Calculated properties

Calculations on the dissociative ionization channel e⁻ + CH₂(SiH₃)₂ → CH₂SiH₃⁺ + SiH₃ + 2e⁻ (gas phase, rearranged cation) (parent molecule: 1,3-disilapropane) with PBE0-D3(BJ)//ωB97X-D3(BJ) (remark: not checked against measurements) yield a thermodynamic threshold (T = 0 K) of 10.58 eV.

Calculations on gaseous IrH(CH2CHCH2)(SiHCl2)(CO)2 with ωB97X-D3(BJ) yield a net dipole moment of 5.45 D.

Calculations on the Σ41 (443)[1-10] symmetric tilt grain boundary in fcc Cu with r2SCAN (remark: not checked against measurements; a lower structure may exist; may depend on the cell's size) yield a work of separation of the interface of 2.77 J/m^2.

Calculations on tetragonal (P42/nmc) ZrO2 with Ti on 18.8% of the cation sites (stress-free, one quasi-random Zr26Ti6O64 cell) with LDA (remark: the same calculation in r2SCAN+rVV10 missed its lab check; the tetragonal cell is distorted, and is tetragonal only on average) yield an energy difference from the polar Pca2_1 phase, E − E(Pca2_1) of 0.4 meV per formula unit.

With PBEsol, we obtain for off-center Cl on the Mo site in Al₈Mo₃ intermetallic (C2/m, monoclinic) (2a sublattice of Mo, cell setting with β = 101°) (remark: not checked against measurements) a relative formation energy of Cl (most stable site = 0) under extreme Al-rich conditions, at which a native defect forms at no energy cost of 0.32 eV, a relative formation energy of Cl (most stable site = 0) under extreme Mo-rich conditions, at which a native defect forms at no energy cost of 1.36 eV and a defect formation energy relative to the lowest-energy Cl site, with chemical potentials halfway between their extremes of 0.32 eV.

With ωB97M-V/C-PCM//B3LYP-D4, we obtain for the aqueous cleavage of the Si-N bond of SiCl(OH)2-NHSiH3 (a cluster model of nitride with leftover Cl) by acid hydrolysis with H3O⁺ (microsolvated by 3 extra waters, 1 mol/L etchant, associative route) (remark: this method missed its lab check; the change with temperature is unreliable; ωB97M-V's Si-N barriers are far below those from measured etch rates) a base-10 logarithm of the per-bond Eyring rate in s⁻¹ at 80 °C and an etchant concentration of 1 mol L⁻¹ of 3.8 and a base-10 logarithm of the per-bond Eyring rate in s⁻¹ at 160 °C and an etchant concentration of 1 mol L⁻¹ of 3.6.

With B3LYP-D4/C-PCM, we obtain for the Si-Cl cleavage reaction between the HF₂⁻ anion and halogen-etched silicon in aqueous media (cluster model: Si(SiH₃)₃-Cl) (direct mechanism with no adduct intermediate, 3 additional explicit waters, etchant concentration 1 mol/L) (remark: this method missed its lab check; rough, as its top isn't a saddle) a Gibbs energy change at 25 °C on going from the structure at the foot of the ωB97M-V barrier to the one at its top of 52.4 kJ/mol.

Calculations on a proton bound to O at the 180° domain wall on (010) in polar orthorhombic (Pca21) Hf0.5Zr0.5O2 (with the tetragonal pattern reversed and the polar layers in register, which is locally Pbca, cations ordered in planes that alternate along c, charge +1, defect at (0.25, 0.75, 0.25) of the non-polar parent's cell, 3-fold O site, one defect per 53 Å² of wall, wall moving with oxygen crossing the cation plane) with LDA on r2SCAN+rVV10 geometries (remark: not checked against measurements) yield a total barrier to moving the same area of domain wall with no defect present of 0.766 eV.

With RPBE on PBEsol geometries, we obtain for Mg on Mo's site at the 1/2⟨111⟩ edge dislocation in Mo (Im-3m) (Burgers vector 1/2⟨111⟩, line along ⟨112⟩, glide plane (110), one defect per 7.7 Å of line) (remark: the same calculation in r2SCAN missed its lab check in other metals) a defect–dislocation interaction energy, with attraction counted as positive of 0.68 eV.

Calculations on As on Si's site at the Si core of the basal 30° Shockley partial in SiC (P63mc) (4H polytype, Burgers vector 1/3⟨1-100⟩, line along ⟨11-20⟩, glide plane (0001), core structure: glide set, with its core atoms paired along the line, one defect per 12.3 Å of line) with r2SCAN yield a distance between arsenic and its closest atom in the bulk, charge +1 of 1.92 angstrom and a Löwdin atomic charge on As in the bulk (q = +1) of 1.20 e.

With scalar-relativistic r2SCAN, we obtain for an isolated system of one neutral sulfur atom and one neutral thallium atom (in the lowest electronic state located) an energy gap between the two lowest electronic configurations found at 2.2 Å of 0.62 eV.

With TASK, we obtain for interstitial C near the interface of SiO₂ on the polar faces of 4H-SiC (0.6 Å into the amorphous SiO2 from interface 2, the C face, (000-1), of 4H-SiC against SiO2, bonded to 1 C + 2 O at charge +2, bonded to 1 C + 1 H + 1 O + 1 Si at charge -2) (remark: one site in one model; shallow levels aren't counted; includes a wider rearrangement of the stack) a most stable defect charge state at the valence-band edge of 4H-SiC of 2 e and a thermodynamically stable charge state with the Fermi level at the 4H-SiC CBM of 0.00 e.

Calculations on a Sn dopant on an As site (Sn_{As}) in cubic BAs (in the q = -1 charge state) with HSE06 (partly with r2SCAN force constants) + T-matrix (remark: not checked against measurements) yield a resonant frequency of phonon–defect scattering of 4.0 THz.

Calculations on an isolated system of one neutral manganese atom and one neutral arsenic atom (lowest-energy state found, zero impact parameter, as a function of c.m. collision energy) with scalar-relativistic LDA (remark: not checked against measurements) yield a r_min at 1000 eV of 0.543 angstrom and a r_min at 3000 eV of 0.3835 angstrom.

Calculations on the aqueous cleavage of the Si-O bond of SiF3-OSO2OH (a cluster model of SiO2 in sulfuric acid) by water (helped by H3PO4) (3 further explicit waters, etchant at 1 mol/L, associative path) with PBE0-D3(BJ)/SMD//B3LYP-D4 (remark: this method missed its lab check; the change with temperature is unreliable; a lower path may exist) yield a base-10 logarithm of the per-bond Eyring rate in s⁻¹ at 80 °C and an etchant concentration of 1 mol L⁻¹ of 7.7 and a base-10 logarithm of the per-bond Eyring rate in s⁻¹ at 160 °C and an etchant concentration of 1 mol L⁻¹ of 8.8.

Calculations on Si–Ge bond oxidation in Si(GeH₃)F₂-GeH₃ (SiGe model cluster) by aqueous HO₂⁻ (3 more waters included explicitly, 1 mol dm⁻³ etchant, oxidation proceeds stepwise) with ωB97M-V/C-PCM//B3LYP-D4 (remark: this method missed its lab check) yield a free energy of the pre-reaction complex with respect to the isolated reactants at 25 °C of 21.5 kJ/mol, a ΔG(INT) vs. separated reactants (adduct, 25 °C) of -59.1 kJ/mol, a ΔG(TS2) vs. separated reactants (Ge–O forming, Si–Ge and O–O breaking, H transfer, 25 °C) of -26.9 kJ/mol and a ΔGPC relative to isolated reactants (T = 25 °C) of -526.1 kJ/mol.